* Ta2NbSi6 (No. 21), neutral Ta-on-Nb antisite defect (Ta_{Nb}), 36-atom simulation cell: DFT (PBEsol) density of states within about 0.4 eV of the Fermi level 0.313 states/eV per atom